Calculated properties

According to MACE-MPA-0 (machine-learned potential), Zn2Cd2SeTe3 [Amm2, orthorhombic] has a formation energy from the elements of -0.52 eV per atom.

According to DFT-PBEsol, Sc2C [P-3m1, trigonal] has a formation energy from the elements of -0.46 eV per atom.

According to DFT (LDA), KRbCd2Sb2Cl12 [C2] (remark: doubtful: it includes the strain energy of another functional's geometry) has a formation energy from the elements of -1.50 eV per atom.

At the DFT-PBEsol level, ordered Mg0.5Cd0.5B2 [Fmmm, orthorhombic] shows a formation energy from the elements of 0.19 eV per atom.

At the DFT-HSE06 level, Na2Mg2AsP [P-4m2, tetragonal] (remark: doubtful: it includes the strain energy of another functional's geometry) shows a formation energy from the elements of -0.62 eV per atom.

At the DFT (LDA) level, W4RuRhAl6 [P-3m1, trigonal] (remark: doubtful: it includes the strain energy of another functional's geometry) shows a formation energy from the elements of -0.28 eV per atom.

According to DFT-r2SCAN, Zr5PtFe4 [P4/mmm, tetragonal] (in the ferromagnetic phase) (remark: doubtful: it includes the strain energy of another functional's geometry) has a formation energy from the elements of -0.24 eV per atom.

According to DFT-PBEsol, DyCu2Sn2 [I4/mmm] (remark: doubtful) has a formation energy from the elements of -0.37 eV per atom.

At the DFT-r2SCAN level, RhAl3 [P63/mmc, hexagonal] shows a formation energy from the elements of -0.70 eV per atom.

According to r2SCAN+D3(BJ), Cs3RbNa2BiAs [P3m1, trigonal] (remark: doubtful: it includes the strain energy of another functional's geometry) has a formation energy from the elements of -0.49 eV per atom.

According to PET-OMat-S (machine-learned potential), WCoRu3 [Cm, monoclinic] has a formation energy from the elements of 0.07 eV per atom.

According to MACE-MPA-0 (machine-learned potential), In2Al5As6Bi [R3m] has a formation energy from the elements of -0.30 eV per atom.